AM05 gives MnPdP (P-62m, No. 189) (spins up-up-down) a density of states within about 0.2 eV of the Fermi level of 0.607 states/eV per atom, a spin polarisation near the Fermi level of -1.36 %, a largest spin moment on one atom of 3.024 μB and an energy relative to the parallel start of 7.357 meV per Mn atom.
PBEsol+U gives CaCuO2 (P21/m) (at 6 GPa) a density of states within about 0.2 eV of the Fermi level of 0.236 states/eV per atom.
v2-sregTM predicts that V6MoFe (P4/mmm, No. 123) has a density of states within about 0.2 eV of the Fermi level of 1.009 states/eV per atom.
GGA-PBEsol gives HgSnSTe (P4/mmm, No. 123) (at 2 GPa) a density of states within about 0.2 eV of the Fermi level of 0.245 states/eV per atom and a mean Fermi velocity of 8.289 10⁵ m/s.